cubic V₆MnAl in Pm3̄
functional: r2SCAN
colour CIELAB (L*): 83
colour CIELAB (a*): 1
colour CIELAB (b*): 6
colour CIELAB (C*): 6

hexagonal Zr₅AgIn₃ in P6₃/mcm
functional: r2SCAN
colour CIELAB (L*): 74
colour CIELAB (a*): 5
colour CIELAB (b*): 3
colour CIELAB (C*): 6

tetragonal Ta₅GaGe₂ in I4/mcm
functional: r2SCAN
colour CIELAB (L*): 76
colour CIELAB (a*): 0.00
colour CIELAB (b*): 4
colour CIELAB (C*): 4

tetragonal MgGaN in P4/nmm
functional: r2SCAN
colour CIELAB (L*): 82
colour CIELAB (a*): -1
colour CIELAB (b*): 20
colour CIELAB (C*): 20

hexagonal Sc₅MgZn₃ in P6₃/mcm
functional: r2SCAN
colour CIELAB (L*): 72
colour CIELAB (a*): 2
colour CIELAB (b*): -4
colour CIELAB (C*): 4

B2 TaW
functional: r2SCAN
colour CIELAB (L*): 75
colour CIELAB (a*): 4
colour CIELAB (b*): 0.00
colour CIELAB (C*): 4

orthorhombic MgGaAl in Pnma
functional: r2SCAN
colour CIELAB (L*): 88
colour CIELAB (a*): -4
colour CIELAB (b*): -3
colour CIELAB (C*): 5

tetragonal Sr₂CoPtN in P4/mmm
functional: r2SCAN
colour CIELAB (L*): 74
colour CIELAB (a*): 2
colour CIELAB (b*): 2
colour CIELAB (C*): 3

tetragonal Ba₂PtAg₃In₄ in P4̄m2
functional: r2SCAN
colour CIELAB (L*): 85
colour CIELAB (a*): -1
colour CIELAB (b*): 10
colour CIELAB (C*): 10

hexagonal CaYPt₄In₂ in P6̄m2
functional: r2SCAN
colour CIELAB (L*): 77
colour CIELAB (a*): -1
colour CIELAB (b*): 2
colour CIELAB (C*): 2

orthorhombic Sc₄RuRh₃ in Pmmm
functional: r2SCAN
colour CIELAB (L*): 72
colour CIELAB (a*): 9
colour CIELAB (b*): 12
colour CIELAB (C*): 15

ZnGa4 in P-421c
functional: r2SCAN
colour CIELAB (L*): 95
colour CIELAB (a*): 0.00
colour CIELAB (b*): 0.00
colour CIELAB (C*): 0.00

hexagonal NiNb₃S₆ in P6₃22
functional: r2SCAN
colour CIELAB (L*): 67
colour CIELAB (a*): -4
colour CIELAB (b*): -5
colour CIELAB (C*): 7

Ra4Au3 in C2/m
functional: r2SCAN
colour CIELAB (L*): 83
colour CIELAB (a*): -2
colour CIELAB (b*): 2
colour CIELAB (C*): 3

MgRhTe in F-43m
functional: r2SCAN
colour CIELAB (L*): 57
colour CIELAB (a*): 1
colour CIELAB (b*): -1
colour CIELAB (C*): 1

rhombohedral AuSn₂P in R3m
functional: r2SCAN
colour CIELAB (L*): 89
colour CIELAB (a*): 0.00
colour CIELAB (b*): 2
colour CIELAB (C*): 2

orthorhombic Hf₃Co₂Rh in Cmmm
functional: r2SCAN
colour CIELAB (L*): 72
colour CIELAB (a*): 1
colour CIELAB (b*): -1
colour CIELAB (C*): 1

hexagonal LuFe₄B in P6/mmm
functional: r2SCAN
colour CIELAB (L*): 80
colour CIELAB (a*): 1
colour CIELAB (b*): 4
colour CIELAB (C*): 4

trigonal SrPdSbO₆ in P312
functional: r2SCAN
colour CIELAB (L*): 46
colour CIELAB (a*): 0.00
colour CIELAB (b*): -9
colour CIELAB (C*): 9

CaRu2Al2B in P4/mmm
functional: r2SCAN
colour CIELAB (L*): 66
colour CIELAB (a*): 6
colour CIELAB (b*): -5
colour CIELAB (C*): 8

monoclinic Co₃RhSe₈ in C2/m
functional: r²SCAN+rVV10
colour CIELAB (L*): 76
colour CIELAB (a*): 0.00
colour CIELAB (b*): 0.00
colour CIELAB (C*): 0.00

HoOs2 in P63/mmc
functional: r2SCAN
colour CIELAB (L*): 83
colour CIELAB (a*): 1
colour CIELAB (b*): 4
colour CIELAB (C*): 5

PdAu2In2 in R-3m
functional: r2SCAN
colour CIELAB (L*): 81
colour CIELAB (a*): 1
colour CIELAB (b*): 0.00
colour CIELAB (C*): 1

Nb5RhIr4 in P4/mmm
functional: r2SCAN
colour CIELAB (L*): 80
colour CIELAB (a*): -2
colour CIELAB (b*): -4
colour CIELAB (C*): 4